DFT results

According to DFT (r2SCAN), Mn-substituted GaAs (F-43m, 3.12% Mn occupancy on the Ga site, 6.9×10²⁰ cm⁻³) (periodic array of neutral dopants, at the undoped r2SCAN lattice, a competing form, site symmetry -43m) (remark: not checked against measurements) has an energy relative to the preferred form with site symmetry -43m of 1.65 eV, a mean nearest-neighbor distance of Mn of 2.326 Å and a displacement of Mn from the lattice site of 0.00 Å.